Simulation summary

DFT-r2SCAN gives LaSc2In3 (P4/mmm) a CIELAB lightness L* of 79, a CIELAB a* of -2, a yellowness (b*) of 3 and a C* (CIELAB color) of 4.
DFT-r2SCAN predicts that Pd5Zn2As (Pbam, No. 55) has a CIELAB lightness L* of 81, a CIELAB a* of -2, a yellowness (b*) of 6 and a C* (CIELAB color) of 6.
DFT-r2SCAN gives YScAu (Pnma, No. 62) a CIELAB lightness L* of 74, a CIELAB a* of 5, a yellowness (b*) of 1 and a C* (CIELAB color) of 5.
DFT-r2SCAN gives NiPd2Sb4 (C2/m, No. 12) a CIELAB lightness L* of 85, a CIELAB a* of 0.00, a yellowness (b*) of 2 and a C* (CIELAB color) of 2.